crystal & space group & system & method & result \\
\hline
ScAl$_2$GeNO & R$\bar{3}$m & - & DFT (PBEsol) & cell volume per atom 13.8 Å³/atom \\
MnMoAs$_2$ & Pmn2$_1$ & two-up, two-down spin sequence & DFT-LDA & net spin moment 0.00 Bohr magnetons per atom \\
Ca$_2$Pd$_2$TeSeO$_{12}$ & C2 & - & r²SCAN+rVV10 & ΔH$_f$ -1.46 eV/atom \\
HfAg$_3$ & Pm$\bar{3}$m & - & SevenNet-0 (machine-learned potential) & lowest optical phonon frequency at Γ (imaginary shown as negative) 97.55 cm-1 \\